DFT results

Q: What does rev-vdW-DF2 with HSE06 band edges give for Ru on Al's site in YAG (Y3Al5O12) (Ia-3d) (on the 16a site with 6 O neighbours at a mean 1.92 Å, with the pure elements as reservoirs) (remark: not checked against measurements)?
A: The defect formation energy at mid-gap is 6.78 eV and the most stable charge state with the Fermi level at midgap is 1 e.

Q: What does rev-vdW-DF2 with HSE06 band edges give for the point defect F_i in B3 aluminum arsenide (with the pure elements as reservoirs) (remark: a lower state may be missing; not checked against measurements)?
A: The defect formation energy at mid-gap is -2.92 eV and the most stable charge state with the Fermi level at midgap is -1 e.

Task: estimate the rev-vdW-DF2 with HSE06 band edges result for the point defect Pt_i in 3C-silicon carbide (with the pure elements as reservoirs) (remark: a lower state may be missing; not checked against measurements).
Answer: defect formation energy at mid-gap 8.49 eV and most stable charge state with the Fermi level at midgap 1 e

Q: What does r2SCAN with HSE06 band edges give for the point defect H_O in tetragonal barium titanate (on the 1b site with 2 Ti neighbours at a mean 2.05 Å, with the pure elements as reservoirs) (remark: the perfect host is probably unstable at 0 K; not checked against measurements)?
A: The defect formation energy at mid-gap is 2.93 eV and the most stable charge state with the Fermi level at midgap is 1 e.